First-principles data

Within r²SCAN, orthorhombic intermetallic BaCa<sub>3</sub>Ga<sub>2</sub> [Cmmm] is found to have a mean Bader basin volume (Ba) of 44.4 Å³, a mean Bader basin volume (Ca) of 20.8 Å³ and a mean Bader basin volume (Ga) of 56.2 Å³.
Within r²SCAN, rhombohedral magnesium iridium silicide MgIr<sub>3</sub>Si<sub>7</sub> [R-3c] is found to have a mean Bader basin volume (Mg) of 5.9 Å³, a mean Bader basin volume (Ir) of 23.7 Å³ and a mean Bader basin volume (Si) of 12.3 Å³.
monoclinic TlCaPS<sub>4</sub> [P2<sub>1</sub>/m] was studied in r2SCAN+rVV10, where its mean Bader basin volume (Tl) equals 29.9 Å³, its mean Bader basin volume (Ca) equals 13.6 Å³, its mean Bader basin volume (P) equals 9.8 Å³ and its mean Bader basin volume (S) equals 29.0 Å³.
Within r²SCAN, MnFe [P4/nmm] is found to have a mean Bader basin volume (Mn) of 13.2 Å³ and a mean Bader basin volume (Fe) of 13.1 Å³.
Within r2SCAN+rVV10, orthorhombic yttrium silver tin telluride YAgSnTe<sub>3</sub> [Cmcm] is found to have a mean Bader basin volume (Ag) of 21.5 Å³, a mean Bader basin volume (Y) of 16.4 Å³, a mean Bader basin volume (Sn) of 25.7 Å³ and a mean Bader basin volume (Te) of 37.1 Å³.
Within r²SCAN, orthorhombic sodium silver fluoride Na<sub>4</sub>AgF<sub>5</sub> [Immm] is found to have a mean Bader basin volume (Na) of 7.9 Å³, a mean Bader basin volume (Ag) of 18.5 Å³ and a mean Bader basin volume (F) of 15.6 Å³.
Within r²SCAN, hexagonal Ho<sub>2</sub>OSeF<sub>2</sub> [P6<sub>3</sub>/m] is found to have a mean Bader basin volume (Ho) of 13.3 Å³, a mean Bader basin volume (O) of 11.7 Å³, a mean Bader basin volume (Se) of 28.9 Å³ and a mean Bader basin volume (F) of 12.3 Å³.
Within r²SCAN, rhombohedral intermetallic La<sub>3</sub>Ag<sub>2</sub>Zn<sub>7</sub> [R-3m] is found to have a mean Bader basin volume (La) of 23.4 Å³, a mean Bader basin volume (Ag) of 20.4 Å³ and a mean Bader basin volume (Zn) of 18.5 Å³.
Within r²SCAN, rhombohedral indium ruthenium fluoride InRuF<sub>6</sub> [R-3] is found to have a mean Bader basin volume (In) of 11.2 Å³, a mean Bader basin volume (Ru) of 12.1 Å³ and a mean Bader basin volume (F) of 14.0 Å³.
Within r2SCAN+rVV10, triclinic C<sub>12</sub>H<sub>14</sub>N<sub>4</sub>O<sub>6</sub> [P-1] is found to have a mean Bader basin volume (C) of 7.7 Å³, a mean Bader basin volume (H) of 5.1 Å³, a mean Bader basin volume (O) of 17.2 Å³ and a mean Bader basin volume (N) of 11.6 Å³.
Within r2SCAN+rVV10, monoclinic C<sub>8</sub>H<sub>12</sub>N<sub>6</sub>O<sub>4</sub> [P2<sub>1</sub>/c] is found to have a mean Bader basin volume (C) of 7.5 Å³, a mean Bader basin volume (H) of 4.6 Å³, a mean Bader basin volume (O) of 16.7 Å³ and a mean Bader basin volume (N) of 14.6 Å³.
rhombohedral Ca<sub>3</sub>GeCl<sub>8</sub> [R-3m] was studied in r2SCAN+rVV10, where its mean Bader basin volume (Ca) equals 13.2 Å³, its mean Bader basin volume (Ge) equals 16.7 Å³ and its mean Bader basin volume (Cl) equals 32.8 Å³.
orthorhombic YPTe [Pnma] was studied in r²SCAN, where its mean Bader basin volume (Y) equals 15.2 Å³, its mean Bader basin volume (P) equals 23.0 Å³ and its mean Bader basin volume (Te) equals 34.5 Å³.
Within r2SCAN+U, Mg6ZnVO8 [P4/mmm] is found to have a mean Bader basin volume (Mg) of 4.5 Å³, a mean Bader basin volume (Zn) of 8.3 Å³, a mean Bader basin volume (V) of 9.3 Å³ and a mean Bader basin volume (O) of 13.4 Å³.
Within r²SCAN, monoclinic intermetallic Y<sub>8</sub>IrAu<sub>2</sub> [C2/m] is found to have a mean Bader basin volume (Y) of 20.5 Å³, a mean Bader basin volume (Ir) of 46.2 Å³ and a mean Bader basin volume (Au) of 42.2 Å³.
Within r²SCAN, tetragonal intermetallic PdPtZn<sub>2</sub> [P4/mmm] is found to have a mean Bader basin volume (Pd) of 16.1 Å³, a mean Bader basin volume (Pt) of 18.8 Å³ and a mean Bader basin volume (Zn) of 10.6 Å³.